Calculated properties

With DFT-PBE, we obtain for the sodium cobalt ruthenium oxide Na₂CoRuO₄ (space group C2/m) a net magnetic moment μ of 0.6 μB/atom.